1. L10 NiZn, (110) slab, film 7.7 angstroms in thickness: DFT-LDA work function φ 4.8 eV
2. ZnGa2S4 (space group R-3m), sheet, 2 layers: PBE+D3(BJ) calculated minimum direct energy gap 1.248 eV